Calculated properties

compound	space group	system	functional	remark	result
C16 Zr2Ni	I4/mcm	r2SCAN structure	r2SCAN + Boltzmann transport with a constant mean free path	not checked against measurements	transverse orbital magnetoresistance Δρ/ρ (averaged over three axes, with field times mean free path at 100 T nm) 3.2 %; transverse orbital magnetoresistance Δρ/ρ (averaged over three axes, with field times mean free path at 1000 T nm) 77 %; longitudinal orbital magnetoresistance Δρ/ρ (averaged over three axes, with field times mean free path at 100 T nm) 1.7 %; longitudinal orbital magnetoresistance Δρ/ρ (averaged over three axes, with field times mean free path at 1000 T nm) 32 %
gas-phase dissociation MgEt2⁺ → MgEt⁺ + C2H5	-	-	ωB97M-V//ωB97X-D3(BJ)	not checked against measurements	dissociation energy at 0 K 1.19 eV
SrTiO$_3$ (perovskite, 4 f.u. cell, 1 Zr in place of Ti)	-	(110) film clamped to the lattice of SrRuO3, space group P1	PBEsol	not checked against measurements; for one orientation of the dopants	strain energy relative to the stress-free cell 24.3 meV per formula unit; mean in-plane stress (positive if tensile) -4.1 GPa; imposed biaxial strain (positive if tensile) -1.20 %
substitutional Mo on Si sites at the Σ11 (113)[1$\bar{1}$0] STGB in fluorite CoSi$_2$	-	2.13 solute atoms per nm²	PBEsol + Landauer transport	the same calculation in r2SCAN missed its lab check on pure metals' clean boundaries; may not be converged	specific resistance added to the clean boundary's 2.03 fΩ m²; specific resistance 3.90 fΩ m²; mean electron reflection probability 76.0 %; Landauer conductance per area 0.1947 ×10¹⁵ S/m²
pristine Cu(111)	-	reaction PhSH → SPh* + H* (by S-H scission; PhSH = benzenethiol), 0.88 nm² cell	r2SCAN+rVV10	not checked against measurements	reaction energy (from the separated reactants to the adsorbed products) -2.11 eV
clean Si$_{0.5}$Ge$_{0.5}$(001)-(2×1) at the in-plane lattice constant of Si (−2.0% strain)	-	reaction AsH3(g) → AsH2* + H* (dissociative adsorption) at the two atoms of one dimer (bare Si and bare Si), 2.36 nm² cell	r2SCAN+rVV10	one random arrangement of the alloy	As-Si distance at the transition state (a bond that the reaction forms) 2.40 Å; H-Si distance at the transition state (a bond that the reaction forms) 2.13 Å; As-H distance at the transition state (a bond that the reaction breaks) 1.64 Å; lower bound on the transition state's imaginary frequency 846 cm-1
a free-standing (011) film of 12 cation layers cut from polar orthorhombic (Pca21) HfO2	-	polar axis c, with 1 × (F⁻ added on the positive face and O replaced by F on the negative face) per 37 Å² cell	r2SCAN+rVV10	not checked against measurements	mean bond length of F bound to 2 cations (at the polarization's negative face) 2.19 Å; mean Bader charge of F bound to 2 cations (at the polarization's negative face) -0.78 e; mean bond length of O bound to 2 cations (at the polarization's negative face) 2.02 Å; mean Bader charge of O bound to 2 cations (at the polarization's negative face) -1.27 e; mean bond length of O bound to 3 cations (at the polarization's negative face) 2.11 Å; mean Bader charge of O bound to 3 cations (at the polarization's negative face) -1.31 e
one Ti atom on free-standing monolayer 1H-MoS2 with two S vacancies, one in each face and as close as they can be, at 2% biaxial tension	-	at the transition state for passing through	r2SCAN+rVV10	-	distance from the sheet's mid-plane 0.50 Å; Bader charge of Ti 0.89 e; Hirshfeld moment of Ti 0.24 μB; net spin moment 0 μB; shortest Ti-Mo distance 2.18 Å; shortest Ti-S distance 2.52 Å
Ga dangling bond (backed by three N) with Si in place of the Ga near the interface of SiO2 on the polar faces of Al0.25Ga0.75N	-	0.6 Å into the Al0.25Ga0.75N from interface 1, the metal face, (0001), of Al0.25Ga0.75N against SiO2	TASK	one site in one model; the same calculation in HSE06 missed its lab check	transition level above valence band of Al0.25Ga0.75N (+1/0) 2.71 eV
β-Si$_3$N$_4$	P6$_3$/m	iron replacing silicon, charge 0, spin 2, about Cs symmetry, nucleus: Fe with 4 N at 1.81 to 1.86 Å, part of the defect and with the most spin	PBEsol on HSE06 geometries	the ground state is unsure	net spin on the atom (in its Voronoi cell) 2.994 electrons
wurtzite-structure GaN with 16.7% of its cation sites occupied by Gd	-	(0001) film at -2% biaxial strain, one quasi-random Ga40Gd8N48 cell	r2SCAN	the same calculation in r2SCAN+rVV10 missed its lab check	optical permittivity perpendicular to c 5.77; optical permittivity along c 5.99
AlCl3 on alpha-Al2O3(1-102) bearing 4.1 singly coordinated OH and 4.1 bridging OH per nm²	-	undissociated, 0.82 molecules/nm²	r2SCAN+rVV10	partly dissociated, with a bond stretched by over 18%; a bond of the surface opens	net Bader charge on the adsorbate 0.02 e; vacuum level shift on adsorption 0.78 eV